Simulation summary

Ca₄Ge₃O₁₀ (Cmce, no. 64) by r2SCANh -> net magnetic moment 0.00 μB per atom
Cs5AgO2Te (P4/mmm) by r²SCAN -> shear modulus 8 GPa, Young's modulus 21 GPa
titanium iridium silicide TiIrSi (Pnma, no. 62) by r²SCAN -> volume 14.5 Å³ per atom
Y2V2O7 (Fd-3m) by r²SCAN -> shear modulus 95 GPa, Young's modulus 247 GPa
intermetallic TaAu₄ (I4/mmm, no. 139) by r²SCAN -> net magnetic moment 0.00 μB per atom
RbCu2S3 (Cmcm) by r2SCANh -> formation energy -0.57 eV per atom
BaCdOSe (Cmcm) by r²SCAN -> formation energy -1.79 eV per atom
intermetallic Pt₂TlBi (P6̄m2, no. 187) by rev-vdW-DF2 -> net magnetic moment 0.00 μB per atom
PbSiTe₃ (P3̄1m, no. 162) by the RPA on a reaction (on r2SCAN's orbitals) -> energy given off on taking up O2 by the RPA 9.24 eV per molecule
Bi₃SbS₆ (P2₁/m, no. 11) by r2SCAN+rVV10 -> formation energy -0.39 eV per atom
iron oxide Fe₃₈O₃₉ (P1̄, no. 2) by r2SCAN+U -> shear modulus 62 GPa, Young's modulus 167 GPa
TaSiAs (P4/nmm, no. 129) by r²SCAN -> net magnetic moment 0.00 μB per atom
thorium germanide ThGe (Fm3̄m, no. 225) by r²SCAN -> net magnetic moment 0.00 μB per atom
MgCoGa (Cmcm) by r²SCAN -> density 5.80 g/cm³, energy above competing phases -28 meV/atom, cohesive energy 3.30 eV/atom, states at Fermi level 0.37 per eV per atom
rubidium potassium aluminum oxide Rb₂KAlO₃ (C2/m, no. 12) by r²SCAN -> formation energy -2.12 eV per atom
Mg₂AsF (P2₁/m, no. 11) by r²SCAN -> volume 17.0 Å³ per atom
copper manganese vanadium oxide CuMnVO₄ (Cmcm, no. 63) by r2SCAN+U -> net magnetic moment 0.00 μB per atom
yttrium manganese boride YMn₂B₆ (Immm, no. 71), (110)-oriented surface by r²SCAN -> work function 3.78 eV
N-wollastonite (YSiO₂N) (C2/c, no. 15) by HSE06 -> calculated band gap 5.77 eV
intermetallic MnCo₃Ga₄ (I4/mmm, no. 139) by r²SCAN -> formation energy -0.12 eV per atom
V4Mo2O13 (P1) by r2SCAN+U -> density 4.25 g/cm³
Pd9Si2 (Pnma), (100) surface by r²SCAN -> work function 4.96 eV
Cd₂Si₂As₃P (C2, no. 5) by G₀W₀@r2SCAN -> least direct gap by G0W0 from r2SCAN 1.81 eV, excess of the least direct gap over the band gap by G0W0 from r2SCAN 0.00 eV
Ca5(PO4)3Br (P63/m) by r²SCAN -> calculated band gap 5.57 eV